Relaxed structures from a DFT study of these cases:
- the Al-P pair (Al on Ru's site and P on Ru's site) in Ru (P63/mmc); 96-site supercell
- Al on Ru's site in Ru (P63/mmc); 96-site supercell
- P on Ru's site in Ru (P63/mmc); 96-site supercell

They can include metastable forms, forms that only their symmetry keeps from distorting, and reference structures, such as a clean host or a free molecule. Many lattices were held, and may come from another functional. Learned potentials proposed many of the starting structures, and made any amorphous part.

A supercell with P in place of Ru (1 P and 95 Ru atoms), relaxed in r2SCAN:
96
Lattice="10.8325 0 0 -5.4162 9.3812 0 0 0 12.8055" pbc="T T T"
P 0 1.564 1.067
Ru 2.727 1.577 1.067
Ru 5.416 1.561 1.067
Ru 8.106 1.577 1.067
Ru -1.375 3.918 1.067
Ru 1.375 3.918 1.067
Ru 4.059 3.907 1.067
Ru 6.773 3.907 1.067
Ru -2.706 6.255 1.067
Ru 0 6.255 1.067
Ru 2.706 6.255 1.067
Ru 5.416 6.258 1.067
Ru -4.065 8.576 1.067
Ru -1.353 8.599 1.067
Ru 1.353 8.599 1.067
Ru 4.065 8.576 1.067
Ru 1.344 0.788 3.19
Ru 4.063 0.782 3.202
Ru 6.769 0.782 3.202
Ru 9.488 0.788 3.19
Ru 0 3.116 3.19
Ru 2.713 3.13 3.205
Ru 5.416 3.127 3.205
Ru 8.119 3.13 3.205
Ru -1.355 5.473 3.202
Ru 1.355 5.473 3.202
Ru 4.062 5.472 3.205
Ru 6.77 5.472 3.205
Ru -2.708 7.817 3.202
Ru 0 7.818 3.203
Ru 2.708 7.817 3.202
Ru 5.416 7.812 3.205
Ru 0 1.564 5.322
Ru 2.709 1.564 5.333
Ru 5.416 1.562 5.339
Ru 8.124 1.564 5.333
Ru -1.354 3.909 5.333
Ru 1.354 3.909 5.333
Ru 4.059 3.907 5.336
Ru 6.774 3.907 5.336
Ru -2.707 6.255 5.339
Ru 0 6.254 5.334
Ru 2.707 6.255 5.339
Ru 5.416 6.258 5.336
Ru -4.062 8.599 5.333
Ru -1.355 8.6 5.334
Ru 1.355 8.6 5.334
Ru 4.062 8.599 5.333
Ru 1.354 0.782 7.47
Ru 4.062 0.783 7.47
Ru 6.771 0.783 7.47
Ru 9.479 0.782 7.47
Ru 0 3.127 7.47
Ru 2.703 3.124 7.47
Ru 5.416 3.128 7.47
Ru 8.129 3.124 7.47
Ru -1.355 5.472 7.47
Ru 1.355 5.472 7.47
Ru 4.063 5.472 7.47
Ru 6.77 5.472 7.47
Ru -2.709 7.817 7.47
Ru 0 7.818 7.47
Ru 2.709 7.817 7.47
Ru 5.416 7.823 7.47
Ru 0 1.564 9.618
Ru 2.709 1.564 9.607
Ru 5.416 1.562 9.601
Ru 8.124 1.564 9.607
Ru -1.354 3.909 9.607
Ru 1.354 3.909 9.607
Ru 4.059 3.907 9.604
Ru 6.774 3.907 9.604
Ru -2.707 6.255 9.601
Ru 0 6.254 9.605
Ru 2.707 6.255 9.601
Ru 5.416 6.258 9.604
Ru -4.062 8.599 9.607
Ru -1.355 8.6 9.605
Ru 1.355 8.6 9.605
Ru 4.062 8.599 9.607
Ru 1.344 0.788 11.749
Ru 4.063 0.782 11.738
Ru 6.769 0.782 11.738
Ru 9.488 0.788 11.749
Ru 0 3.116 11.749
Ru 2.713 3.13 11.735
Ru 5.416 3.127 11.735
Ru 8.119 3.13 11.735
Ru -1.355 5.473 11.738
Ru 1.355 5.473 11.738
Ru 4.062 5.472 11.735
Ru 6.77 5.472 11.735
Ru -2.708 7.817 11.738
Ru 0 7.818 11.736
Ru 2.708 7.817 11.738
Ru 5.416 7.812 11.735

A supercell with interstitial P (1 P and 96 Ru atoms), relaxed in r2SCAN:
97
Lattice="10.8325 0 0 -5.4162 9.3812 0 0 0 12.8055" pbc="T T T"
Ru 5.234 1.458 0.943
Ru 8.306 1.458 0.943
Ru 6.77 4.119 0.943
Ru -1.324 3.926 1.048
Ru 4.032 3.926 1.048
Ru 1.354 8.565 1.048
Ru 0.012 1.553 1.065
Ru 2.696 1.553 1.065
Ru 1.354 3.906 1.064
Ru -2.712 6.27 1.065
Ru -0.003 6.256 1.064
Ru 2.711 6.256 1.064
Ru 5.42 6.27 1.065
Ru -4.062 8.599 1.064
Ru -1.369 8.595 1.065
Ru 4.077 8.595 1.065
P 6.77 2.345 2.134
Ru 1.354 0.785 3.205
Ru 4.032 0.764 3.22
Ru 9.509 0.764 3.22
Ru 0.012 3.138 3.204
Ru 2.696 3.138 3.204
Ru -1.339 5.477 3.204
Ru 1.354 5.472 3.204
Ru 4.047 5.477 3.204
Ru 6.77 5.507 3.22
Ru -2.705 7.816 3.205
Ru 0.003 7.802 3.204
Ru 2.705 7.802 3.204
Ru 5.413 7.816 3.205
Ru 6.77 0.572 3.325
Ru 5.234 3.232 3.325
Ru 8.306 3.232 3.325
Ru 0.007 1.563 5.343
Ru 2.701 1.563 5.343
Ru 1.354 3.909 5.348
Ru -2.705 6.261 5.343
Ru 0 6.254 5.348
Ru 2.708 6.254 5.348
Ru 5.413 6.261 5.343
Ru -4.062 8.599 5.324
Ru -1.359 8.594 5.343
Ru 4.067 8.594 5.343
Ru 5.402 1.555 5.371
Ru 8.139 1.555 5.371
Ru -1.319 3.929 5.41
Ru 4.027 3.929 5.41
Ru 6.77 3.925 5.371
Ru 1.354 8.559 5.41
Ru 1.354 0.779 7.468
Ru 4.055 0.777 7.469
Ru 6.77 0.779 7.477
Ru 9.486 0.777 7.469
Ru 0.009 3.125 7.478
Ru 2.699 3.125 7.478
Ru 5.414 3.128 7.477
Ru 8.127 3.128 7.477
Ru -1.351 5.481 7.478
Ru 1.354 5.472 7.477
Ru 4.059 5.481 7.478
Ru 6.77 5.481 7.469
Ru -2.71 7.819 7.468
Ru -0.006 7.811 7.478
Ru 2.714 7.811 7.478
Ru 5.418 7.819 7.468
Ru 0.009 1.566 9.596
Ru 2.699 1.566 9.596
Ru 5.414 1.562 9.597
Ru 8.127 1.562 9.597
Ru -1.346 3.913 9.605
Ru 1.354 3.911 9.606
Ru 4.055 3.913 9.605
Ru 6.77 3.911 9.597
Ru -2.702 6.261 9.596
Ru 0.002 6.253 9.606
Ru 2.706 6.253 9.606
Ru 5.41 6.261 9.596
Ru -4.062 8.599 9.597
Ru -1.357 8.591 9.596
Ru 1.354 8.591 9.605
Ru 4.065 8.591 9.596
Ru 1.354 0.782 11.726
Ru 4.027 0.761 11.664
Ru 6.77 0.765 11.703
Ru 9.514 0.761 11.664
Ru 0.007 3.128 11.731
Ru 2.701 3.128 11.731
Ru 5.402 3.135 11.703
Ru 8.139 3.135 11.703
Ru -1.35 5.478 11.731
Ru 1.354 5.472 11.75
Ru 4.058 5.478 11.731
Ru 6.77 5.513 11.664
Ru -2.708 7.818 11.726
Ru -0.003 7.811 11.731
Ru 2.711 7.811 11.731
Ru 5.416 7.818 11.726

A supercell with interstitial P (1 P and 96 Ru atoms), relaxed in r2SCAN:
97
Lattice="10.8325 0 0 -5.4162 9.3812 0 0 0 12.8055" pbc="T T T"
Ru 1.354 3.924 1.046
Ru -1.341 8.592 1.046
Ru 4.049 8.592 1.046
Ru -0.002 1.565 1.062
Ru 2.71 1.565 1.062
Ru 5.433 1.573 1.06
Ru 8.108 1.573 1.06
Ru -1.37 3.918 1.06
Ru 4.079 3.918 1.06
Ru 6.77 3.909 1.058
Ru -2.708 6.235 1.06
Ru 5.416 6.235 1.06
Ru 0.002 6.255 1.06
Ru 2.706 6.255 1.06
Ru -4.062 8.597 1.062
Ru 1.354 8.597 1.06
Ru 4.112 0.747 3.132
Ru 9.429 0.747 3.132
Ru 0.005 3.187 3.132
Ru 2.703 3.187 3.132
Ru -2.654 7.792 3.132
Ru 5.362 7.792 3.132
Ru 1.354 0.782 3.191
Ru 6.77 0.777 3.185
Ru 5.426 3.133 3.198
Ru 8.115 3.133 3.198
Ru -1.35 5.475 3.185
Ru 1.354 5.472 3.188
Ru 4.058 5.475 3.185
Ru 6.77 5.461 3.198
Ru 0 7.818 3.188
Ru 2.709 7.818 3.188
Ru -0.273 1.721 5.128
Ru 2.981 1.721 5.128
Ru -4.062 8.284 5.128
Ru 5.458 1.538 5.339
Ru 8.083 1.538 5.339
Ru 1.354 3.903 5.326
Ru 6.77 3.909 5.337
Ru -1.353 3.957 5.339
Ru 4.061 3.957 5.339
Ru -2.665 6.231 5.339
Ru 5.374 6.231 5.339
Ru -0.006 6.251 5.338
Ru 2.714 6.251 5.338
Ru -1.359 8.602 5.326
Ru 1.354 8.606 5.338
Ru 4.067 8.602 5.326
P 1.354 0.782 6.057
Ru 4.062 0.791 7.486
Ru 6.77 0.78 7.479
Ru 9.479 0.791 7.486
Ru -0.008 3.122 7.486
Ru 2.716 3.122 7.486
Ru 5.41 3.123 7.464
Ru 8.131 3.123 7.464
Ru -1.353 5.473 7.479
Ru 1.354 5.46 7.467
Ru 4.061 5.473 7.479
Ru 6.77 5.48 7.464
Ru -2.716 7.813 7.486
Ru -0.01 7.824 7.467
Ru 2.718 7.824 7.467
Ru 5.425 7.813 7.486
Ru 1.354 0.782 8.097
Ru 5.424 1.557 9.606
Ru 8.116 1.557 9.606
Ru -1.352 3.919 9.606
Ru 1.354 3.908 9.617
Ru 4.06 3.919 9.606
Ru 6.77 3.909 9.584
Ru -2.698 6.251 9.606
Ru 0.002 6.256 9.593
Ru 2.706 6.256 9.593
Ru 5.406 6.251 9.606
Ru -1.354 8.6 9.617
Ru 1.354 8.597 9.593
Ru 4.063 8.6 9.617
Ru -0.139 1.644 9.751
Ru 2.847 1.644 9.751
Ru -4.062 8.439 9.751
Ru 1.354 0.782 11.735
Ru 6.77 0.78 11.736
Ru 5.422 3.13 11.725
Ru 8.119 3.13 11.725
Ru -1.352 5.473 11.736
Ru 1.354 5.477 11.737
Ru 4.06 5.473 11.736
Ru 6.77 5.466 11.725
Ru 0.004 7.816 11.737
Ru 2.705 7.816 11.737
Ru 4.093 0.77 11.772
Ru 9.448 0.77 11.772
Ru -0.005 3.16 11.772
Ru 2.713 3.16 11.772
Ru -2.682 7.797 11.772
Ru 5.39 7.797 11.772

A supercell with Al in place of Ru and P in place of Ru (1 Al, 1 P and 94 Ru atoms), relaxed in r2SCAN:
96
Lattice="10.8325 0 0 -5.4162 9.3812 0 0 0 12.8055" pbc="T T T"
Ru 2.685 1.567 1.041
Ru -4.077 8.617 1.041
Al -0.031 1.582 1.088
Ru 5.416 1.561 1.064
Ru 8.098 1.575 1.075
Ru -1.378 3.926 1.075
Ru 1.365 3.927 1.069
Ru 4.058 3.909 1.068
Ru 6.771 3.908 1.068
Ru 0 6.25 1.073
Ru -2.706 6.256 1.064
Ru 2.703 6.257 1.069
Ru 5.414 6.258 1.068
Ru -1.355 8.6 1.074
Ru 1.358 8.602 1.073
Ru 4.052 8.581 1.069
Ru 1.352 0.783 3.229
Ru 4.057 0.784 3.199
Ru 6.767 0.785 3.208
Ru 9.471 0.779 3.234
Ru -0.001 3.134 3.234
Ru 2.704 3.121 3.183
Ru 5.415 3.127 3.2
Ru 8.122 3.129 3.202
Ru -1.358 5.474 3.208
Ru 1.355 5.469 3.205
Ru 4.06 5.473 3.205
Ru 6.77 5.474 3.2
Ru -2.712 7.821 3.199
Ru -0.004 7.82 3.199
Ru 2.712 7.818 3.205
Ru 5.419 7.824 3.183
Ru 0.002 1.563 5.324
Ru 2.71 1.572 5.341
Ru 5.416 1.563 5.335
Ru 8.118 1.564 5.343
Ru -1.358 3.914 5.343
Ru 1.36 3.911 5.348
Ru 4.059 3.908 5.329
Ru 6.772 3.908 5.334
Ru -2.708 6.255 5.335
Ru -0.001 6.256 5.335
Ru 2.707 6.255 5.339
Ru 5.415 6.257 5.329
Ru -4.068 8.594 5.341
Ru -1.359 8.602 5.326
Ru 1.352 8.599 5.335
Ru 4.063 8.594 5.348
Ru 1.355 0.781 7.483
Ru 4.066 0.781 7.468
Ru 6.769 0.782 7.469
Ru 9.481 0.776 7.472
Ru 0.006 3.128 7.472
Ru 2.709 3.129 7.461
Ru 5.417 3.126 7.468
Ru 8.127 3.126 7.476
Ru -1.355 5.473 7.469
Ru 1.354 5.472 7.474
Ru 4.066 5.47 7.465
Ru 6.772 5.472 7.468
Ru -2.706 7.815 7.468
Ru -0.003 7.82 7.469
Ru 2.709 7.818 7.474
Ru 5.415 7.816 7.461
Ru 0.01 1.558 9.596
Ru 2.708 1.565 9.61
Ru 5.422 1.56 9.6
Ru 8.124 1.567 9.599
Ru -1.357 3.908 9.599
Ru 1.356 3.912 9.608
Ru 4.06 3.909 9.6
Ru 6.772 3.908 9.605
Ru -2.702 6.251 9.6
Ru 0.002 6.254 9.605
Ru 2.712 6.252 9.596
Ru 5.415 6.256 9.6
Ru -4.063 8.599 9.61
Ru -1.345 8.594 9.599
Ru 1.355 8.598 9.605
Ru 4.06 8.596 9.608
P 1.56 0.663 11.654
Ru 4.091 0.767 11.736
Ru 6.796 0.781 11.738
Ru 9.487 0.776 11.724
Ru 0.009 3.123 11.724
Ru 5.417 3.126 11.733
Ru 8.127 3.126 11.74
Ru 2.711 3.164 11.739
Ru -1.341 5.45 11.738
Ru 1.356 5.472 11.736
Ru 4.068 5.469 11.74
Ru 6.771 5.472 11.733
Ru -2.681 7.8 11.736
Ru -0.002 7.819 11.74
Ru 2.71 7.817 11.736
Ru 5.385 7.797 11.739

A supercell with Al in place of Ru and P in place of Ru (1 Al, 1 P and 94 Ru atoms), relaxed in r2SCAN:
96
Lattice="10.8325 0 0 -5.4162 9.3812 0 0 0 12.8055" pbc="T T T"
Al 0.021 1.613 1.067
Ru 2.73 1.577 1.067
Ru 5.418 1.556 1.067
Ru 8.117 1.564 1.067
Ru -1.37 3.931 1.067
Ru 1.383 3.936 1.067
Ru 4.059 3.912 1.067
Ru 6.782 3.903 1.067
Ru 0.005 6.25 1.067
Ru 2.705 6.218 1.067
Ru 5.413 6.241 1.067
Ru -2.701 6.259 1.067
P 3.92 8.461 1.067
Ru -4.014 8.586 1.067
Ru -1.37 8.595 1.067
Ru 1.327 8.614 1.067
Ru 1.349 0.781 3.215
Ru 4.062 0.783 3.209
Ru 6.767 0.788 3.205
Ru 9.475 0.768 3.203
Ru 0.003 3.135 3.225
Ru 2.709 3.129 3.203
Ru 5.417 3.126 3.207
Ru 8.126 3.126 3.199
Ru -1.355 5.473 3.207
Ru 1.358 5.469 3.207
Ru 4.064 5.466 3.207
Ru 6.772 5.469 3.203
Ru -2.707 7.815 3.211
Ru -0.003 7.822 3.202
Ru 2.708 7.816 3.2
Ru 5.404 7.84 3.179
Ru -0.003 1.562 5.319
Ru 2.709 1.563 5.335
Ru 5.42 1.562 5.338
Ru 8.124 1.563 5.333
Ru -1.359 3.913 5.342
Ru 1.356 3.912 5.344
Ru 4.06 3.911 5.335
Ru 6.774 3.907 5.337
Ru -2.71 6.253 5.339
Ru 0 6.255 5.334
Ru 2.707 6.252 5.341
Ru 5.417 6.259 5.327
Ru -4.064 8.594 5.33
Ru -1.355 8.599 5.338
Ru 1.351 8.6 5.338
Ru 4.062 8.594 5.327
Ru 1.348 0.777 7.47
Ru 4.061 0.783 7.47
Ru 6.771 0.78 7.47
Ru 9.481 0.779 7.47
Ru 0.001 3.123 7.47
Ru 2.707 3.124 7.47
Ru 5.416 3.126 7.47
Ru 8.125 3.124 7.47
Ru -1.356 5.474 7.47
Ru 1.356 5.472 7.47
Ru 4.064 5.476 7.47
Ru 6.767 5.472 7.47
Ru -2.709 7.817 7.47
Ru -0.003 7.818 7.47
Ru 2.707 7.815 7.47
Ru 5.417 7.823 7.47
Ru -0.003 1.562 9.621
Ru 2.709 1.563 9.605
Ru 5.42 1.562 9.601
Ru 8.124 1.563 9.607
Ru -1.359 3.913 9.598
Ru 1.356 3.912 9.596
Ru 4.06 3.911 9.605
Ru 6.774 3.907 9.603
Ru -2.71 6.253 9.601
Ru 0 6.255 9.606
Ru 2.707 6.252 9.599
Ru 5.417 6.259 9.612
Ru -4.064 8.594 9.61
Ru -1.355 8.599 9.602
Ru 1.351 8.6 9.601
Ru 4.062 8.594 9.612
Ru 1.349 0.781 11.725
Ru 4.062 0.783 11.731
Ru 6.767 0.788 11.735
Ru 9.475 0.768 11.737
Ru 0.003 3.135 11.715
Ru 2.709 3.129 11.737
Ru 5.417 3.126 11.733
Ru 8.126 3.126 11.741
Ru -1.355 5.473 11.733
Ru 1.358 5.469 11.733
Ru 4.064 5.466 11.733
Ru 6.772 5.469 11.736
Ru -2.707 7.815 11.729
Ru -0.003 7.822 11.737
Ru 2.708 7.816 11.74
Ru 5.404 7.84 11.761

A supercell with Al in place of Ru and P in place of Ru (1 Al, 1 P and 94 Ru atoms), relaxed in r2SCAN:
96
Lattice="10.8325 0 0 -5.4162 9.3812 0 0 0 12.8055" pbc="T T T"
Al 0.012 1.557 1.056
Ru 2.726 1.573 1.063
Ru 5.414 1.557 1.064
Ru 8.097 1.583 1.08
Ru -1.385 3.923 1.08
Ru 1.37 3.922 1.065
Ru 4.056 3.906 1.068
Ru 6.781 3.902 1.077
Ru -2.703 6.26 1.064
Ru 0.001 6.252 1.067
Ru 2.706 6.255 1.064
Ru 5.416 6.261 1.068
Ru -4.061 8.58 1.063
Ru -1.36 8.603 1.063
Ru 1.356 8.6 1.067
Ru 4.059 8.579 1.065
Ru 1.353 0.782 3.223
Ru 4.064 0.785 3.202
Ru 6.749 0.771 3.205
Ru 9.5 0.766 3.222
Ru 0.024 3.116 3.222
Ru 2.704 3.13 3.2
Ru 5.401 3.113 3.202
P 8.122 3.128 3.212
Ru -1.355 5.496 3.205
Ru 1.356 5.474 3.203
Ru 4.063 5.472 3.204
Ru 6.775 5.493 3.202
Ru -2.71 7.815 3.202
Ru 0 7.818 3.203
Ru 2.708 7.815 3.203
Ru 5.412 7.82 3.2
Ru 0.006 1.56 5.332
Ru 2.712 1.566 5.343
Ru 5.41 1.56 5.343
Ru 8.118 1.578 5.321
Ru -1.369 3.907 5.321
Ru 1.359 3.913 5.337
Ru 4.057 3.906 5.335
Ru 6.781 3.903 5.325
Ru -2.708 6.261 5.343
Ru 0.001 6.257 5.335
Ru 2.708 6.254 5.34
Ru 5.416 6.26 5.335
Ru -4.062 8.595 5.343
Ru -1.355 8.6 5.338
Ru 1.353 8.597 5.335
Ru 4.061 8.594 5.337
Ru 1.35 0.784 7.47
Ru 4.069 0.783 7.471
Ru 6.77 0.78 7.466
Ru 9.479 0.782 7.467
Ru 0 3.126 7.467
Ru 2.705 3.127 7.472
Ru 5.416 3.128 7.467
Ru 8.128 3.125 7.455
Ru -1.353 5.474 7.466
Ru 1.355 5.473 7.469
Ru 4.063 5.472 7.468
Ru 6.77 5.473 7.467
Ru -2.705 7.811 7.471
Ru 0.001 7.817 7.475
Ru 2.708 7.817 7.469
Ru 5.415 7.82 7.472
Ru -0.005 1.566 9.62
Ru 2.715 1.565 9.599
Ru 5.423 1.566 9.603
Ru 8.12 1.566 9.601
Ru -1.358 3.911 9.601
Ru 1.358 3.911 9.602
Ru 4.059 3.906 9.605
Ru 6.775 3.906 9.604
Ru -2.707 6.247 9.603
Ru -0.002 6.254 9.607
Ru 2.71 6.253 9.6
Ru 5.417 6.258 9.605
Ru -4.06 8.593 9.599
Ru -1.354 8.6 9.607
Ru 1.353 8.601 9.607
Ru 4.062 8.595 9.602
Ru 1.358 0.78 11.712
Ru 4.067 0.786 11.736
Ru 6.773 0.782 11.743
Ru 9.477 0.782 11.724
Ru -0.001 3.128 11.724
Ru 2.708 3.128 11.736
Ru 5.416 3.127 11.737
Ru -1.352 5.47 11.743
Ru 1.355 5.473 11.736
Ru 4.064 5.472 11.737
Ru 6.77 5.472 11.737
Ru -2.709 7.812 11.736
Ru 0.001 7.817 11.737
Ru 2.708 7.816 11.736
Ru 5.416 7.817 11.736
Ru 8.125 3.127 11.752

A supercell with Al in place of Ru and P in place of Ru (1 Al, 1 P and 94 Ru atoms), relaxed in r2SCAN:
96
Lattice="10.8325 0 0 -5.4162 9.3812 0 0 0 12.8055" pbc="T T T"
Al 0 1.561 1.063
Ru 2.725 1.571 1.069
Ru 5.416 1.558 1.064
Ru 8.108 1.571 1.069
Ru -1.367 3.918 1.071
Ru 1.367 3.918 1.071
Ru 4.055 3.905 1.067
Ru 6.777 3.905 1.067
Ru 0 6.249 1.068
Ru -2.704 6.255 1.065
Ru 2.704 6.255 1.065
Ru 5.416 6.262 1.067
Ru -4.059 8.582 1.07
Ru -1.358 8.601 1.068
Ru 1.358 8.601 1.068
Ru 4.059 8.582 1.07
Ru 1.346 0.79 3.242
Ru 4.063 0.784 3.203
Ru 6.77 0.784 3.203
Ru 9.487 0.79 3.242
Ru 0 3.108 3.248
Ru 2.712 3.129 3.195
Ru 5.416 3.128 3.199
Ru 8.121 3.129 3.195
Ru -1.354 5.473 3.202
Ru 1.355 5.473 3.202
Ru 4.063 5.474 3.2
Ru 6.77 5.474 3.2
Ru -2.708 7.816 3.203
Ru 0 7.819 3.199
Ru 2.708 7.816 3.203
Ru 5.416 7.816 3.195
P 0 1.515 5.317
Ru 2.735 1.58 5.341
Ru 5.416 1.563 5.339
Ru 8.098 1.58 5.341
Ru -1.379 3.924 5.34
Ru 1.379 3.924 5.34
Ru 4.058 3.908 5.336
Ru 6.774 3.908 5.336
Ru -2.704 6.253 5.339
Ru 0 6.256 5.333
Ru 2.704 6.253 5.339
Ru 5.416 6.263 5.336
Ru -4.064 8.574 5.341
Ru -1.353 8.6 5.333
Ru 1.353 8.6 5.333
Ru 4.064 8.574 5.341
Ru 1.346 0.788 7.464
Ru 4.066 0.781 7.471
Ru 6.766 0.781 7.471
Ru 9.486 0.788 7.464
Ru 0 3.114 7.46
Ru 2.712 3.13 7.475
Ru 5.416 3.126 7.473
Ru 8.12 3.13 7.475
Ru -1.355 5.476 7.471
Ru 1.355 5.476 7.471
Ru 4.062 5.473 7.473
Ru 6.77 5.473 7.473
Ru -2.705 7.814 7.471
Ru 0 7.817 7.473
Ru 2.705 7.814 7.471
Ru 5.416 7.814 7.477
Ru 0 1.563 9.598
Ru 2.715 1.565 9.595
Ru 5.416 1.561 9.604
Ru 8.117 1.565 9.595
Ru -1.358 3.913 9.593
Ru 1.358 3.913 9.593
Ru 4.057 3.906 9.604
Ru 6.775 3.906 9.604
Ru -2.707 6.254 9.604
Ru 0 6.255 9.606
Ru 2.707 6.254 9.604
Ru 5.416 6.26 9.605
Ru -4.06 8.593 9.596
Ru -1.354 8.598 9.606
Ru 1.354 8.598 9.606
Ru 4.06 8.593 9.596
Ru 1.357 0.779 11.706
Ru 4.061 0.783 11.736
Ru 6.771 0.783 11.736
Ru 9.475 0.779 11.706
Ru 0 3.129 11.707
Ru 2.702 3.124 11.737
Ru 5.416 3.126 11.737
Ru 8.13 3.124 11.737
Ru -1.355 5.469 11.736
Ru 1.355 5.469 11.736
Ru 4.062 5.472 11.738
Ru 6.77 5.472 11.738
Ru -2.71 7.816 11.736
Ru 0 7.817 11.738
Ru 2.71 7.816 11.736
Ru 5.416 7.823 11.738

A supercell with Al in place of Ru and P in place of Ru (1 Al, 1 P and 94 Ru atoms), relaxed in r2SCAN:
96
Lattice="10.8325 0 0 -5.4162 9.3812 0 0 0 12.8055" pbc="T T T"
Al -0.015 1.56 1.081
Ru 2.726 1.57 1.062
Ru 5.419 1.557 1.067
Ru 8.108 1.571 1.071
Ru -1.37 3.921 1.07
Ru 1.369 3.921 1.064
Ru 4.057 3.908 1.067
Ru 6.776 3.906 1.064
Ru -0.001 6.25 1.068
Ru -2.708 6.257 1.069
Ru 2.701 6.253 1.07
Ru 5.415 6.257 1.069
Ru -4.065 8.58 1.074
Ru -1.358 8.6 1.063
Ru 1.356 8.6 1.067
Ru 4.061 8.576 1.077
Ru 1.357 0.784 3.217
Ru 4.061 0.783 3.198
Ru 6.766 0.787 3.2
Ru 9.467 0.763 3.249
Ru 0.003 3.131 3.23
Ru 2.707 3.127 3.196
Ru 5.417 3.126 3.2
Ru 8.125 3.127 3.199
Ru -1.355 5.473 3.202
Ru 1.354 5.47 3.201
Ru 4.062 5.466 3.2
Ru 6.77 5.472 3.203
Ru -2.711 7.819 3.204
Ru -0.001 7.819 3.2
Ru 2.715 7.815 3.204
Ru 5.407 7.824 3.209
Ru 0.024 1.572 5.331
Ru 2.71 1.566 5.34
Ru 5.42 1.562 5.339
Ru 8.095 1.58 5.343
Ru -1.357 3.915 5.341
Ru 1.36 3.919 5.338
Ru 4.061 3.91 5.334
Ru 6.775 3.913 5.335
Ru 2.712 6.233 5.337
Ru 5.415 6.236 5.339
Ru -2.707 6.254 5.34
Ru 0.001 6.256 5.333
Ru -4.05 8.612 5.335
Ru -1.354 8.6 5.333
Ru 1.34 8.612 5.332
P 4.058 8.639 5.312
Ru 1.359 0.783 7.476
Ru 4.065 0.782 7.472
Ru 6.765 0.784 7.474
Ru 9.482 0.767 7.456
Ru 0.004 3.13 7.471
Ru 2.706 3.127 7.472
Ru 5.417 3.127 7.473
Ru 8.126 3.129 7.471
Ru -1.353 5.476 7.471
Ru 1.356 5.474 7.471
Ru 4.064 5.466 7.474
Ru 6.771 5.472 7.472
Ru -2.705 7.819 7.469
Ru 0.001 7.819 7.47
Ru 2.721 7.822 7.457
Ru 5.409 7.83 7.472
Ru -0.001 1.562 9.614
Ru 2.711 1.565 9.599
Ru 5.42 1.561 9.602
Ru 8.12 1.566 9.597
Ru -1.358 3.911 9.6
Ru 1.357 3.913 9.604
Ru 4.059 3.91 9.605
Ru 6.775 3.907 9.609
Ru -2.709 6.254 9.6
Ru 0 6.255 9.605
Ru 2.707 6.254 9.596
Ru 5.416 6.254 9.605
Ru -4.061 8.593 9.597
Ru -1.354 8.598 9.609
Ru 1.355 8.598 9.603
Ru 4.062 8.595 9.584
Ru 1.347 0.776 11.709
Ru 4.061 0.782 11.736
Ru 6.775 0.78 11.738
Ru 9.479 0.777 11.714
Ru 0.001 3.127 11.717
Ru 2.707 3.127 11.738
Ru 5.416 3.125 11.737
Ru 8.124 3.123 11.741
Ru -1.356 5.471 11.736
Ru 1.355 5.47 11.736
Ru 4.059 5.476 11.737
Ru 6.768 5.47 11.737
Ru -2.712 7.817 11.738
Ru -0.001 7.817 11.739
Ru 2.709 7.813 11.736
Ru 5.416 7.819 11.74

A supercell with Al in place of Ru and P in place of Ru (1 Al, 1 P and 94 Ru atoms), relaxed in r2SCAN:
96
Lattice="10.8325 0 0 -5.4162 9.3812 0 0 0 12.8055" pbc="T T T"
Ru 5.411 1.54 1.067
Al -0.002 1.565 1.067
Ru 2.727 1.571 1.067
Ru 8.097 1.558 1.067
Ru -1.363 3.936 1.067
Ru 1.375 3.921 1.067
Ru 4.039 3.921 1.067
P 6.841 3.868 1.067
Ru -0.004 6.249 1.067
Ru -2.69 6.271 1.067
Ru 2.706 6.255 1.067
Ru 5.394 6.268 1.067
Ru -4.06 8.579 1.067
Ru -1.363 8.605 1.067
Ru 1.356 8.606 1.067
Ru 4.062 8.575 1.067
Ru 1.354 0.782 3.228
Ru 4.06 0.781 3.206
Ru 6.769 0.778 3.206
Ru 9.475 0.782 3.223
Ru -0.002 3.13 3.223
Ru 2.706 3.127 3.203
Ru 5.425 3.136 3.193
Ru 8.119 3.13 3.2
Ru -1.352 5.475 3.206
Ru 1.355 5.472 3.208
Ru 4.057 5.475 3.207
Ru 6.767 5.46 3.193
Ru -2.709 7.82 3.206
Ru -0.003 7.819 3.204
Ru 2.709 7.817 3.208
Ru 5.415 7.819 3.203
Ru 0 1.563 5.324
Ru 2.714 1.565 5.339
Ru 5.417 1.562 5.335
Ru 8.121 1.562 5.341
Ru -1.355 3.912 5.341
Ru 1.358 3.911 5.343
Ru 4.061 3.906 5.331
Ru 6.774 3.906 5.322
Ru -2.707 6.254 5.335
Ru -0.002 6.253 5.334
Ru 2.713 6.251 5.339
Ru 5.418 6.256 5.331
Ru -4.061 8.593 5.339
Ru -1.354 8.6 5.337
Ru 1.354 8.602 5.334
Ru 4.063 8.595 5.343
Ru 1.356 0.781 7.47
Ru 4.068 0.781 7.47
Ru 6.769 0.785 7.47
Ru 9.48 0.78 7.47
Ru 0.003 3.126 7.47
Ru 2.708 3.127 7.47
Ru 5.418 3.127 7.47
Ru 8.128 3.125 7.47
Ru -1.358 5.472 7.47
Ru 1.358 5.474 7.47
Ru 4.07 5.468 7.47
Ru 6.772 5.471 7.47
Ru -2.705 7.813 7.47
Ru 0.002 7.816 7.47
Ru 2.709 7.814 7.47
Ru 5.416 7.818 7.47
Ru 0 1.563 9.616
Ru 2.714 1.565 9.601
Ru 5.417 1.562 9.605
Ru 8.121 1.562 9.599
Ru -1.355 3.912 9.599
Ru 1.358 3.911 9.597
Ru 4.061 3.906 9.609
Ru 6.774 3.906 9.618
Ru -2.707 6.254 9.605
Ru -0.002 6.253 9.605
Ru 2.713 6.251 9.601
Ru 5.418 6.256 9.609
Ru -4.061 8.593 9.601
Ru -1.354 8.6 9.602
Ru 1.354 8.602 9.605
Ru 4.063 8.595 9.597
Ru 1.354 0.782 11.712
Ru 4.06 0.781 11.734
Ru 6.769 0.778 11.734
Ru 9.475 0.782 11.717
Ru -0.002 3.13 11.717
Ru 2.706 3.127 11.737
Ru 5.425 3.136 11.747
Ru 8.119 3.13 11.74
Ru -1.352 5.475 11.734
Ru 1.355 5.472 11.731
Ru 4.057 5.475 11.733
Ru 6.767 5.46 11.747
Ru -2.709 7.82 11.734
Ru -0.003 7.819 11.735
Ru 2.709 7.817 11.731
Ru 5.415 7.819 11.737
